1. ZnCdS2 (1 1 0) surface [I-42d], thickness t = 4.0 Å: r²SCAN ionization potential 6.32 eV
2. TiBaH4 (11-20) surface [R-3m], thickness t = 5.2 Å: HSE ionization potential 1.56 eV